Calculated properties

[HSE06] BaSnIr2O6 [C2/m]: volume = 15.6 Å³/atom
[r2SCAN+rVV10] BaY2Be2As4 [R-3m]: net moment = 0.00 μB/atom
[Meep, on r2SCAN with the gap of HSE06] SrHoNiH5 [P21/m], gap: HSE06, wavelength: 193, period: 100, width: 30, height: 120: wire-grid extinction ratio at 193 nm = 34.4 dB, wire-grid transmittance at 193 nm = 35 %
[Boltzmann equation in r2SCAN] CaCoN [P42/mmc]: mean width of the phonons, as a share of their frequency, in r2SCAN at 300 K = 1.0 %
[Boltzmann equation in PET-MAD, on a structure that the potential relaxed and DFT didn't] NaLa6In3Te14 [P3], temperature: 300: share of the lattice thermal conductivity that is tunnelling between modes at 300 K by the Boltzmann equation in a learned potential = 27.15 %, share of the heat-carrying phonons' scattering that is by four-phonon collisions at 300 K by the Boltzmann equation in a learned potential = 5.9 %, free path beyond which half of the heat is carried at 300 K by the Boltzmann equation in a learned potential = 17.4 nm, lattice thermal conductivity along a at 300 K by the Boltzmann equation in a learned potential = 0.50 W/(m K), lattice thermal conductivity along b at 300 K by the Boltzmann equation in a learned potential = 0.50 W/(m K), lattice thermal conductivity along c at 300 K by the Boltzmann equation in a learned potential = 0.57 W/(m K)
[r2SCAN+rVV10] As2O2S [P1]: bulk modulus = 19 GPa
[r2SCAN+rVV10] Ge5P12S5 [Pm]: density = 3.17 g/cm³, energy above competing phases = 68 meV/atom, cohesive energy = 3.64 eV/atom
[r2SCAN] (001) Be18Si5C14 surface [P-4m2]: surface energy = 3.41 J/m2
[r2SCAN] NbWO4F2 [P4/mmm]: contrast of the reflectance between polarisations at 633 nm = 4 points
[r2SCAN] (201) LuCuZnAs2 surface [P2/m]: surface energy = 0.52 J/m2
[r2SCAN] WTe7O24 [P-1]: volume = 11.9 Å³/atom
[r2SCAN] Si3B3O9N [R32]: net moment = 0.00 μB/atom